Calculated properties

When a B atom (in BCl2; bonded to 2 Cl, and to O of the surface) of reacted BCl3 (split into BCl2 (on O and Zn) and Cl (on Zn)) on pristine (101̄0)-oriented slab of wurtzite-phase ZnO (coverage = 0.75/nm2) is calculated with r2SCAN on r2SCAN+rVV10 geometries (remark: other products may be lower; less sure, as electrons probably drifted into a level that the hole pulls down), the B Bader charge (core-hole state, incl. hole charge) is 1.14 e and the adsorbate's uptake of Bader electrons in response to core ionisation (overstates the charge transfer) is 0.69.
We ran DFT (r2SCAN) on an extra B atom in amorphous Ti60Ni40 (in one cell, at the highest saddle of the easiest endless path, with nearby atoms Ni 1.90, Ni 1.92, Ti 2.19, Ti 2.31, Ti 2.40, Ti 2.41 Å away) (remark: a learned potential made the glass) and found that its B net atomic charge (Bader partitioning) is -0.89 e, its est. partial vol. of B is 6.4 Å^3, its ΔM on B incorporation is -0.54 μB and its maximum host-atom displacement (Ni atom) is 0.71 angstrom.